First-principles data

Calculations on the etch step F2(g) → F (on a further Si and a further Si) + F (on the site's own Si), with the surface's Si-Si parted (the first reaction of F2 near the Si-Si dimer bond of (*Ge)(*Si)(*SiH)SiH; Ge in place of one of the site's Si neighbours) on Si(100)-(2×1), with one H on each dimer atom (1.18 nm² cell) with HSE06-D3(BJ)//r2SCAN+rVV10 (remark: not checked against measurements) yield an adsorption energy of the reactant in the initial state, negative when bound of -0.02 eV and a reaction energy with the separated reactants as the zero of energy of -5.72 eV.
With r2SCAN+rVV10, we obtain for the etch step (*O)2SiF2 + CF2(g) → (*O)SiF2-CF2-*O (CF2 inserting into the Si-O back bond) on α-quartz SiO₂(0001) surface with 9.7 geminal OH groups per nm² (1.44 nm² cell) (remark: not checked against measurements) an energy of adsorption before reaction (negative = favourable) of -0.51 eV, a product energy minus the sum of the isolated reactant energies of -0.42 eV and an E(product) − E(separated reactants) at the best site found of -0.81 eV.